| Crystal | Symmetry | Functional | Mean plasma energy ħω_p [eV] |
|---|---|---|---|
| cubic Ru3Ir5P4 | P-43m | r2SCAN, from the Fermi surface | 6.98 |